Relaxed structures from a DFT study of these cases:
- tricarbonyl(trimethylenemethane)ruthenium adsorbed on a full inhibitor layer of 1,2-ethanedithiol (bound by ethanedithiol → C2H5S2* + ½ H2; 3.2 per nm²) on bare Ru(0001)
- the reaction Ru(tmm)(CO)3 → Ru(tmm)(CO)2* + CO* (Ru(tmm)(CO)3 = tricarbonyl(trimethylenemethane)ruthenium) at a full inhibitor layer of 1,2-ethanedithiol (bound by ethanedithiol → C2H5S2* + ½ H2; 3.2 per nm²) on bare Ru(0001)
- the reaction Ru(tmm)(CO)3 → C7H5O3Ru* + H* (by C-H scission; Ru(tmm)(CO)3 = tricarbonyl(trimethylenemethane)ruthenium) at a full inhibitor layer of 1,2-ethanedithiol (bound by ethanedithiol → C2H5S2* + ½ H2; 3.2 per nm²) on bare Ru(0001)
- the reaction [C2H5S2]* + Ru(tmm)(CO)3 → [C2H5S2]Ru(tmm)(CO)2* + CO (Ru(tmm)(CO)3 = tricarbonyl(trimethylenemethane)ruthenium) at a full inhibitor layer of 1,2-ethanedithiol (bound by ethanedithiol → C2H5S2* + ½ H2; 3.2 per nm²) on bare Ru(0001)
- tricarbonyl(trimethylenemethane)ruthenium adsorbed on a full inhibitor layer of 1,2-ethanedithiol (bound by ethanedithiol → C2H5S2* + ½ H2; 3.2 per nm²), less one molecule per cell, on bare Ru(0001)
- the reaction Ru(tmm)(CO)3 → Ru(tmm)(CO)2* + CO* (Ru(tmm)(CO)3 = tricarbonyl(trimethylenemethane)ruthenium) at a full inhibitor layer of 1,2-ethanedithiol (bound by ethanedithiol → C2H5S2* + ½ H2; 3.2 per nm²), less one molecule per cell, on bare Ru(0001)

They can include metastable forms and reference structures, such as a clean host or a free molecule. Learned potentials proposed many of the starting structures, and made any amorphous part.

A slab (C15H26O3Ru101S8), relaxed in r2SCAN+rVV10 with the first 50 atoms held:
153
Lattice="13.485 0 0 -6.7425 11.6784 0 0 0 27.5" pbc="T T F"
Ru 0 1.557 6
Ru 2.697 1.557 6
Ru 5.394 1.557 6
Ru 8.091 1.557 6
Ru 10.788 1.557 6
Ru -1.349 3.893 6
Ru 1.348 3.893 6
Ru 4.045 3.893 6
Ru 6.742 3.893 6
Ru 9.439 3.893 6
Ru -2.697 6.229 6
Ru 0 6.229 6
Ru 2.697 6.229 6
Ru 5.394 6.229 6
Ru 8.091 6.229 6
Ru -4.046 8.564 6
Ru -1.349 8.564 6
Ru 1.348 8.564 6
Ru 4.045 8.564 6
Ru 6.742 8.564 6
Ru -5.394 10.9 6
Ru -2.697 10.9 6
Ru 0 10.9 6
Ru 2.697 10.9 6
Ru 5.394 10.9 6
Ru 1.348 0.779 8.126
Ru 4.045 0.779 8.126
Ru 6.742 0.779 8.126
Ru 9.439 0.779 8.126
Ru 12.136 0.779 8.126
Ru 0 3.114 8.126
Ru 2.697 3.114 8.126
Ru 5.394 3.114 8.126
Ru 8.091 3.114 8.126
Ru 10.788 3.114 8.126
Ru -1.349 5.45 8.126
Ru 1.348 5.45 8.126
Ru 4.045 5.45 8.126
Ru 6.742 5.45 8.126
Ru 9.439 5.45 8.126
Ru -2.697 7.786 8.126
Ru 0 7.786 8.126
Ru 2.697 7.786 8.126
Ru 5.394 7.786 8.126
Ru 8.091 7.786 8.126
Ru -4.046 10.121 8.126
Ru -1.349 10.121 8.126
Ru 1.348 10.121 8.126
Ru 4.045 10.121 8.126
Ru 6.742 10.121 8.126
Ru 10.802 1.544 10.24
Ru 2.679 1.556 10.217
Ru 5.392 1.571 10.232
Ru 8.102 1.557 10.235
Ru 1.365 3.902 10.206
Ru 9.433 3.899 10.237
Ru -0.009 6.223 10.247
Ru 8.072 6.23 10.248
Ru -1.353 8.555 10.233
Ru 4.042 8.563 10.246
Ru 6.739 8.558 10.221
Ru -2.692 10.884 10.222
Ru 0.004 10.888 10.244
Ru 2.697 10.897 10.232
Ru 5.4 10.912 10.248
Ru 0.014 1.591 10.288
Ru -1.31 3.888 10.276
Ru 4.038 3.903 10.252
Ru 6.742 3.902 10.254
Ru -2.706 6.228 10.252
Ru 2.699 6.218 10.255
Ru 5.36 6.202 10.287
Ru -4.045 8.543 10.25
Ru 1.349 8.57 10.258
Ru -5.405 10.894 10.253
Ru 1.36 0.755 12.343
Ru 4.072 0.763 12.253
Ru 6.743 0.808 12.268
Ru 9.459 0.826 12.303
Ru 12.177 0.779 12.285
Ru 2.692 3.042 12.312
Ru 5.426 3.103 12.307
Ru 8.104 3.084 12.308
Ru 10.815 3.084 12.259
Ru 1.277 5.459 12.329
Ru 9.44 5.477 12.311
Ru -2.681 7.805 12.339
Ru -0.019 7.788 12.302
Ru 2.695 7.8 12.308
Ru 5.382 7.776 12.297
Ru 8.089 7.774 12.312
Ru -4.061 10.118 12.294
Ru 6.698 10.135 12.306
Ru -1.35 10.15 12.336
Ru 1.377 10.153 12.336
Ru 4.026 10.165 12.327
Ru -1.359 5.446 12.35
Ru 6.752 5.44 12.356
Ru 0.052 3.107 12.488
Ru 3.991 5.415 12.532
C 3.985 3.637 13.854
C 2.403 6.263 13.872
S 5.382 0.107 14.042
S 6.7 8.493 14.027
S 9.267 2.237 14.172
S -2.804 5.395 14.226
S -1.314 8.348 14.17
S 2.72 10.348 14.237
S -4.598 11.159 14.263
O 4.986 3.106 14.423
O 2.484 7.394 14.415
C -0.427 2.517 14.515
H -0.376 1.425 14.639
H -1.441 2.842 14.744
Ru 2.256 4.387 14.663
S 7.093 5.309 14.735
H 6.348 4.207 15.011
H 10.519 4.294 15.02
H -5.567 10.499 14.96
H 2.741 9.272 15.067
H 4.986 6.396 15.193
H 7.655 0.813 15.267
H -0.432 5.1 15.328
C 0.527 3.188 15.421
H -3.801 7.239 15.364
C 8.683 1.091 15.508
H 2.002 1.632 15.486
C -2.941 6.613 15.616
C 2.834 11.565 15.647
H 10.63 0.171 15.716
C 4.516 0.303 15.664
H 4.294 1.367 15.741
C 5.962 6.418 15.68
C 6.476 7.831 15.742
C 0.354 4.547 15.82
C -1.693 7.435 15.756
H -3.178 10.054 15.824
C -3.445 11.109 15.752
C 1.733 2.594 15.894
H -0.813 6.857 16.03
C 3.032 4.974 16.243
H 5.747 8.48 16.233
H 7.44 7.908 16.252
H 5.234 0.018 16.438
H 8.703 1.671 16.434
H -3.158 6.016 16.506
H -1.838 8.221 16.501
H 2.555 10.981 16.528
H -4.067 11.399 16.602
H 5.888 5.994 16.684
H 0.581 4.833 16.841
H 2.038 2.778 16.918
O 3.463 5.32 17.257

A slab (C8H20Ru100S8), relaxed in r2SCAN+rVV10 with the first 50 atoms held:
136
Lattice="13.485 0 0 -6.7425 11.6784 0 0 0 25" pbc="T T F"
Ru 0 1.557 6
Ru 2.697 1.557 6
Ru 5.394 1.557 6
Ru 8.091 1.557 6
Ru 10.788 1.557 6
Ru -1.349 3.893 6
Ru 1.348 3.893 6
Ru 4.045 3.893 6
Ru 6.742 3.893 6
Ru 9.439 3.893 6
Ru -2.697 6.229 6
Ru 0 6.229 6
Ru 2.697 6.229 6
Ru 5.394 6.229 6
Ru 8.091 6.229 6
Ru -4.046 8.564 6
Ru -1.349 8.564 6
Ru 1.348 8.564 6
Ru 4.045 8.564 6
Ru 6.742 8.564 6
Ru -5.394 10.9 6
Ru -2.697 10.9 6
Ru 0 10.9 6
Ru 2.697 10.9 6
Ru 5.394 10.9 6
Ru 1.348 0.779 8.126
Ru 4.045 0.779 8.126
Ru 6.742 0.779 8.126
Ru 9.439 0.779 8.126
Ru 12.136 0.779 8.126
Ru 0 3.114 8.126
Ru 2.697 3.114 8.126
Ru 5.394 3.114 8.126
Ru 8.091 3.114 8.126
Ru 10.788 3.114 8.126
Ru -1.349 5.45 8.126
Ru 1.348 5.45 8.126
Ru 4.045 5.45 8.126
Ru 6.742 5.45 8.126
Ru 9.439 5.45 8.126
Ru -2.697 7.786 8.126
Ru 0 7.786 8.126
Ru 2.697 7.786 8.126
Ru 5.394 7.786 8.126
Ru 8.091 7.786 8.126
Ru -4.046 10.121 8.126
Ru -1.349 10.121 8.126
Ru 1.348 10.121 8.126
Ru 4.045 10.121 8.126
Ru 6.742 10.121 8.126
Ru 10.794 1.54 10.243
Ru 0.001 1.567 10.247
Ru 2.683 1.569 10.235
Ru 5.393 1.573 10.239
Ru 8.1 1.555 10.239
Ru 1.349 3.89 10.248
Ru 4.043 3.894 10.243
Ru 6.74 3.894 10.24
Ru 9.435 3.901 10.242
Ru 5.39 6.225 10.246
Ru 1.351 8.562 10.245
Ru 4.041 8.557 10.236
Ru 6.749 8.561 10.228
Ru -2.701 10.893 10.235
Ru 2.695 10.891 10.234
Ru 5.41 10.903 10.242
Ru -1.336 3.893 10.26
Ru -2.696 6.232 10.262
Ru 0.011 6.226 10.26
Ru 2.696 6.233 10.255
Ru 8.085 6.228 10.258
Ru -1.346 8.548 10.25
Ru -4.041 8.55 10.266
Ru -5.396 10.901 10.263
Ru 0.003 10.896 10.251
Ru 4.084 0.786 12.272
Ru 6.697 0.831 12.305
Ru 9.455 0.809 12.3
Ru 12.173 0.79 12.28
Ru 10.838 3.047 12.293
Ru 0.027 3.107 12.301
Ru 5.358 3.14 12.277
Ru 8.082 3.072 12.329
Ru 2.709 3.152 12.298
Ru 1.382 5.43 12.307
Ru 4.013 5.444 12.295
Ru 9.455 5.471 12.335
Ru 2.696 7.73 12.288
Ru 0.034 7.768 12.348
Ru 5.372 7.767 12.308
Ru 8.107 7.764 12.332
Ru -4.049 10.138 12.326
Ru -1.358 10.149 12.307
Ru 1.374 10.131 12.34
Ru 4.033 10.143 12.322
Ru 6.706 10.139 12.321
Ru 1.341 0.805 12.384
Ru -1.321 5.416 12.36
Ru 6.729 5.416 12.358
Ru -2.665 7.801 12.362
S 6.709 8.464 14.045
S 5.446 0.18 14.182
S 9.3 2.193 14.166
S -2.734 5.291 14.221
S -1.262 8.309 14.191
S 2.728 10.239 14.215
S -4.632 11.356 14.236
S 6.92 5.2 14.715
H 4.007 2.039 14.918
H 6.191 4.099 15.013
H 10.636 4.164 14.982
H -5.568 10.769 15.037
H 4.825 6.363 15.075
H 2.756 9.16 15.058
H 7.742 0.742 15.306
C 4.309 1.089 15.368
C 8.781 1.01 15.511
H 10.723 0.055 15.627
C 5.776 6.342 15.616
H -0.5 6.481 15.612
H -3.505 7.14 15.554
C 2.92 11.47 15.616
C 3.127 0.223 15.709
C -2.665 6.45 15.665
C -1.347 7.168 15.662
C 6.363 7.728 15.722
H 5.652 8.404 16.202
H -3.305 10.972 16.192
H 4.896 1.276 16.273
H 7.307 7.738 16.273
H 2.423 0.759 16.351
H 8.839 1.579 16.444
H -2.805 5.823 16.549
H -1.249 7.817 16.537
H 2.671 10.902 16.517
H 5.639 5.914 16.614

A slab (C15H26O3Ru101S8), relaxed in r2SCAN+rVV10 with the first 50 atoms held:
153
Lattice="13.485 0 0 -6.7425 11.6784 0 0 0 27.5" pbc="T T F"
Ru 0 1.557 6
Ru 2.697 1.557 6
Ru 5.394 1.557 6
Ru 8.091 1.557 6
Ru 10.788 1.557 6
Ru -1.349 3.893 6
Ru 1.348 3.893 6
Ru 4.045 3.893 6
Ru 6.742 3.893 6
Ru 9.439 3.893 6
Ru -2.697 6.229 6
Ru 0 6.229 6
Ru 2.697 6.229 6
Ru 5.394 6.229 6
Ru 8.091 6.229 6
Ru -4.046 8.564 6
Ru -1.349 8.564 6
Ru 1.348 8.564 6
Ru 4.045 8.564 6
Ru 6.742 8.564 6
Ru -5.394 10.9 6
Ru -2.697 10.9 6
Ru 0 10.9 6
Ru 2.697 10.9 6
Ru 5.394 10.9 6
Ru 1.348 0.779 8.126
Ru 4.045 0.779 8.126
Ru 6.742 0.779 8.126
Ru 9.439 0.779 8.126
Ru 12.136 0.779 8.126
Ru 0 3.114 8.126
Ru 2.697 3.114 8.126
Ru 5.394 3.114 8.126
Ru 8.091 3.114 8.126
Ru 10.788 3.114 8.126
Ru -1.349 5.45 8.126
Ru 1.348 5.45 8.126
Ru 4.045 5.45 8.126
Ru 6.742 5.45 8.126
Ru 9.439 5.45 8.126
Ru -2.697 7.786 8.126
Ru 0 7.786 8.126
Ru 2.697 7.786 8.126
Ru 5.394 7.786 8.126
Ru 8.091 7.786 8.126
Ru -4.046 10.121 8.126
Ru -1.349 10.121 8.126
Ru 1.348 10.121 8.126
Ru 4.045 10.121 8.126
Ru 6.742 10.121 8.126
Ru 10.793 1.547 10.23
Ru 2.693 1.572 10.226
Ru 5.392 1.558 10.239
Ru 8.092 1.559 10.228
Ru 6.752 3.897 10.238
Ru 9.439 3.895 10.238
Ru -2.696 6.217 10.219
Ru 2.698 6.221 10.229
Ru 5.393 6.204 10.248
Ru 8.079 6.237 10.233
Ru -4.04 8.555 10.249
Ru -1.351 8.561 10.245
Ru 4.034 8.561 10.24
Ru 6.744 8.565 10.219
Ru -5.398 10.902 10.248
Ru -2.681 10.889 10.248
Ru 2.686 10.91 10.249
Ru 0.003 1.569 10.265
Ru -1.321 3.9 10.294
Ru 1.353 3.894 10.25
Ru 4.034 3.896 10.265
Ru -0.005 6.221 10.256
Ru 1.342 8.561 10.266
Ru -0.01 10.893 10.254
Ru 5.399 10.9 10.255
Ru 1.357 0.762 12.322
Ru 4.084 0.774 12.283
Ru 6.758 0.839 12.312
Ru 9.436 0.813 12.314
Ru 12.145 0.768 12.314
Ru 5.463 3.102 12.332
Ru 8.071 3.116 12.271
Ru 10.78 3.121 12.298
Ru 4.058 5.453 12.342
Ru 9.439 5.466 12.296
Ru 2.735 7.746 12.3
Ru -2.698 7.779 12.283
Ru -0.004 7.781 12.316
Ru 5.389 7.769 12.281
Ru 8.084 7.778 12.308
Ru -4.06 10.125 12.311
Ru 1.37 10.126 12.334
Ru 4.016 10.125 12.319
Ru 6.719 10.132 12.304
Ru 0.085 3.132 12.382
Ru 2.712 3.098 12.356
Ru 6.774 5.43 12.361
Ru 1.326 5.454 12.41
Ru -1.33 5.401 12.483
Ru -1.372 10.138 12.472
C 4.11 3.846 13.664
S 6.698 8.491 14.026
S 5.42 0.205 14.121
S 10.795 1.464 14.064
C 1.915 6.153 14.112
S -1.456 8.45 14.079
S -2.853 5.522 14.208
S 2.64 10.105 14.248
S -4.63 11.299 14.229
O 2.705 6.975 14.556
H 0.007 1.892 14.668
H 1.769 2.378 14.739
S 7.036 5.276 14.744
C 0.735 2.664 14.901
O 4.192 3.862 14.887
Ru 0.348 5.046 14.869
H 10.47 4.441 15.018
H -5.606 10.719 14.989
H 6.271 4.208 15.064
H 2.575 9.032 15.083
H 4.936 6.376 15.208
H -3.571 8.672 15.151
H 8.372 0.301 15.342
H 4.213 1.839 15.404
C -2.689 8.119 15.475
C 4.392 0.778 15.574
C 2.513 11.388 15.588
C 10.484 0.572 15.683
C 5.916 6.408 15.684
C -2.993 6.659 15.691
C 6.446 7.817 15.737
C -3.62 11.677 15.767
H 11.39 -0.001 15.891
C 0.121 6.564 15.863
H -1.635 3.277 15.962
H 9.454 6.514 16
C 0.512 3.414 16.115
H 2.577 4.077 16.238
H 5.718 8.476 16.216
H -3.432 10.695 16.204
H 7.404 7.894 16.257
H 2.434 0.555 16.409
H 10.357 1.344 16.446
C -0.815 3.845 16.389
H -2.323 6.204 16.418
H -2.252 8.548 16.379
H 5.029 0.655 16.454
C 1.558 4.287 16.536
H 2.342 10.825 16.51
O 0.105 7.427 16.641
H 5.847 5.988 16.692
H -1.016 4.378 17.311
H 1.419 4.864 17.444

A slab (C15H26O3Ru101S8), relaxed in r2SCAN+rVV10 with the first 50 atoms held:
153
Lattice="13.485 0 0 -6.7425 11.6784 0 0 0 27.5" pbc="T T F"
Ru 0 1.557 6
Ru 2.697 1.557 6
Ru 5.394 1.557 6
Ru 8.091 1.557 6
Ru 10.788 1.557 6
Ru -1.349 3.893 6
Ru 1.348 3.893 6
Ru 4.045 3.893 6
Ru 6.742 3.893 6
Ru 9.439 3.893 6
Ru -2.697 6.229 6
Ru 0 6.229 6
Ru 2.697 6.229 6
Ru 5.394 6.229 6
Ru 8.091 6.229 6
Ru -4.046 8.564 6
Ru -1.349 8.564 6
Ru 1.348 8.564 6
Ru 4.045 8.564 6
Ru 6.742 8.564 6
Ru -5.394 10.9 6
Ru -2.697 10.9 6
Ru 0 10.9 6
Ru 2.697 10.9 6
Ru 5.394 10.9 6
Ru 1.348 0.779 8.126
Ru 4.045 0.779 8.126
Ru 6.742 0.779 8.126
Ru 9.439 0.779 8.126
Ru 12.136 0.779 8.126
Ru 0 3.114 8.126
Ru 2.697 3.114 8.126
Ru 5.394 3.114 8.126
Ru 8.091 3.114 8.126
Ru 10.788 3.114 8.126
Ru -1.349 5.45 8.126
Ru 1.348 5.45 8.126
Ru 4.045 5.45 8.126
Ru 6.742 5.45 8.126
Ru 9.439 5.45 8.126
Ru -2.697 7.786 8.126
Ru 0 7.786 8.126
Ru 2.697 7.786 8.126
Ru 5.394 7.786 8.126
Ru 8.091 7.786 8.126
Ru -4.046 10.121 8.126
Ru -1.349 10.121 8.126
Ru 1.348 10.121 8.126
Ru 4.045 10.121 8.126
Ru 6.742 10.121 8.126
Ru 10.793 1.549 10.228
Ru 2.69 1.571 10.225
Ru 5.391 1.563 10.237
Ru 8.092 1.562 10.233
Ru 1.352 3.896 10.247
Ru 6.751 3.9 10.24
Ru 9.438 3.894 10.235
Ru -2.695 6.221 10.219
Ru 2.699 6.222 10.232
Ru 8.079 6.239 10.233
Ru -1.348 8.559 10.226
Ru 4.036 8.56 10.241
Ru 6.744 8.565 10.22
Ru 2.69 10.909 10.247
Ru 0.001 1.573 10.261
Ru -1.322 3.903 10.292
Ru 4.034 3.899 10.268
Ru -0.007 6.222 10.254
Ru 5.391 6.205 10.251
Ru -4.037 8.562 10.256
Ru 1.34 8.561 10.264
Ru -5.397 10.9 10.254
Ru -2.678 10.889 10.256
Ru -0.013 10.89 10.256
Ru 5.401 10.901 10.256
Ru 1.348 0.759 12.318
Ru 4.071 0.793 12.287
Ru 6.792 0.828 12.3
Ru 9.439 0.812 12.314
Ru 12.147 0.771 12.311
Ru 5.467 3.101 12.329
Ru 8.075 3.121 12.269
Ru 10.782 3.123 12.298
Ru 9.438 5.47 12.289
Ru 2.739 7.744 12.301
Ru -2.691 7.788 12.283
Ru -0.005 7.788 12.315
Ru 5.39 7.769 12.285
Ru 8.085 7.78 12.309
Ru -4.061 10.127 12.327
Ru 1.375 10.124 12.333
Ru 4.018 10.123 12.319
Ru 6.721 10.13 12.31
Ru 0.078 3.138 12.382
Ru 2.713 3.099 12.351
Ru 4.057 5.437 12.353
Ru 6.775 5.431 12.361
Ru 1.323 5.459 12.412
Ru -1.333 5.409 12.478
Ru -1.36 10.161 12.516
C 4.098 3.814 13.68
S 6.702 8.491 14.032
S 5.37 0.204 14.069
S 10.793 1.465 14.062
C 1.911 6.163 14.105
S -1.451 8.455 14.082
S -2.86 5.533 14.199
S 2.646 10.102 14.246
S -4.636 11.348 14.253
H -0.115 1.928 14.649
O 2.707 6.973 14.56
H 1.652 2.379 14.658
S 7.024 5.266 14.746
C 0.634 2.688 14.852
O 4.223 3.727 14.894
Ru 0.323 5.076 14.864
H 10.458 4.452 15.007
H 6.252 4.2 15.059
H 2.586 9.027 15.08
H -5.585 10.799 15.069
H 4.925 6.373 15.194
H -3.556 8.708 15.187
H 8.379 0.296 15.346
H 3.094 1.488 15.505
C -2.684 8.125 15.485
C 3.113 0.408 15.65
C 2.521 11.383 15.589
C 10.491 0.57 15.681
C 5.902 6.401 15.679
C -3.011 6.666 15.68
C 6.435 7.809 15.739
C -2.202 11.613 15.71
C 0.123 6.584 15.875
H 4.655 11.676 15.883
H -1.679 3.342 16.001
H 9.429 6.533 15.972
H -2.094 10.561 15.961
C 0.473 3.428 16.084
H 2.56 4.031 16.16
H 5.704 8.468 16.214
H 7.389 7.881 16.268
H 5.101 0.542 16.423
H 10.365 1.338 16.447
C -0.834 3.888 16.403
H -2.358 6.2 16.415
H -2.233 8.515 16.399
C 1.555 4.266 16.485
H 2.353 10.818 16.51
H 2.567 0.153 16.561
H 5.823 5.981 16.686
O 0.115 7.441 16.662
H -0.992 4.417 17.336
H 1.457 4.836 17.402

A slab (C8H20Ru100S8), relaxed in r2SCAN+rVV10 with the first 50 atoms held:
136
Lattice="13.485 0 0 -6.7425 11.6784 0 0 0 25" pbc="T T F"
Ru 0 1.557 6
Ru 2.697 1.557 6
Ru 5.394 1.557 6
Ru 8.091 1.557 6
Ru 10.788 1.557 6
Ru -1.349 3.893 6
Ru 1.348 3.893 6
Ru 4.045 3.893 6
Ru 6.742 3.893 6
Ru 9.439 3.893 6
Ru -2.697 6.229 6
Ru 0 6.229 6
Ru 2.697 6.229 6
Ru 5.394 6.229 6
Ru 8.091 6.229 6
Ru -4.046 8.564 6
Ru -1.349 8.564 6
Ru 1.348 8.564 6
Ru 4.045 8.564 6
Ru 6.742 8.564 6
Ru -5.394 10.9 6
Ru -2.697 10.9 6
Ru 0 10.9 6
Ru 2.697 10.9 6
Ru 5.394 10.9 6
Ru 1.348 0.779 8.126
Ru 4.045 0.779 8.126
Ru 6.742 0.779 8.126
Ru 9.439 0.779 8.126
Ru 12.136 0.779 8.126
Ru 0 3.114 8.126
Ru 2.697 3.114 8.126
Ru 5.394 3.114 8.126
Ru 8.091 3.114 8.126
Ru 10.788 3.114 8.126
Ru -1.349 5.45 8.126
Ru 1.348 5.45 8.126
Ru 4.045 5.45 8.126
Ru 6.742 5.45 8.126
Ru 9.439 5.45 8.126
Ru -2.697 7.786 8.126
Ru 0 7.786 8.126
Ru 2.697 7.786 8.126
Ru 5.394 7.786 8.126
Ru 8.091 7.786 8.126
Ru -4.046 10.121 8.126
Ru -1.349 10.121 8.126
Ru 1.348 10.121 8.126
Ru 4.045 10.121 8.126
Ru 6.742 10.121 8.126
Ru 10.789 1.543 10.228
Ru 0 1.569 10.24
Ru 2.683 1.569 10.232
Ru 5.391 1.571 10.245
Ru 8.095 1.562 10.245
Ru 4.046 3.895 10.237
Ru 6.747 3.895 10.241
Ru 9.428 3.899 10.247
Ru -2.697 6.232 10.239
Ru 2.697 6.23 10.249
Ru 5.391 6.222 10.248
Ru -1.351 8.561 10.225
Ru 4.034 8.556 10.235
Ru 6.748 8.561 10.227
Ru -1.333 3.89 10.254
Ru 1.348 3.897 10.251
Ru 0.013 6.225 10.25
Ru 8.088 6.236 10.257
Ru -4.035 8.562 10.264
Ru 1.342 8.565 10.254
Ru -5.394 10.902 10.258
Ru -2.682 10.898 10.268
Ru -0.022 10.889 10.269
Ru 2.689 10.91 10.252
Ru 5.406 10.9 10.255
Ru 1.333 0.794 12.347
Ru 4.073 0.839 12.314
Ru 6.786 0.837 12.31
Ru 9.445 0.811 12.335
Ru 12.156 0.781 12.315
Ru 0.063 3.134 12.293
Ru 2.706 3.142 12.291
Ru 5.383 3.145 12.279
Ru 8.066 3.119 12.277
Ru 10.786 3.119 12.284
Ru -1.315 5.413 12.34
Ru 1.379 5.431 12.307
Ru 4.015 5.439 12.291
Ru 9.464 5.467 12.347
Ru 0.053 7.741 12.337
Ru 2.704 7.72 12.284
Ru -2.682 7.792 12.307
Ru 5.372 7.767 12.308
Ru 8.095 7.779 12.326
Ru -4.066 10.134 12.343
Ru 1.374 10.124 12.335
Ru 4.023 10.113 12.317
Ru 6.722 10.126 12.312
Ru 6.741 5.415 12.367
Ru -1.361 10.159 12.523
S 5.346 0.202 14.098
S 10.833 1.448 14.082
S -1.33 8.41 14.086
S 6.704 8.459 14.053
S -2.659 5.369 14.228
S 2.675 10.052 14.222
S -4.706 11.38 14.239
S 6.888 5.162 14.715
H 6.094 4.098 14.984
H 10.808 4.239 14.993
H 2.655 8.959 15.044
H 4.833 6.377 15.098
H -5.637 10.823 15.071
H -3.428 8.27 15.269
H 8.481 0.234 15.415
H 3.038 1.565 15.357
C -2.431 7.907 15.529
C 3.027 0.501 15.599
C 5.788 6.335 15.634
C 2.624 11.305 15.608
C 10.612 0.468 15.665
C 6.405 7.707 15.733
C -2.318 11.627 15.702
C -2.396 6.424 15.755
H 4.776 11.547 15.777
H -2.303 10.559 15.916
H -1.428 6.097 16.14
H 5.722 8.389 16.248
H 7.367 7.694 16.252
H -3.19 6.12 16.443
H -2.055 8.416 16.422
H 2.461 0.332 16.52
H 4.998 0.482 16.464
H 10.549 1.197 16.477
H 2.487 10.722 16.523
H 5.648 5.908 16.632
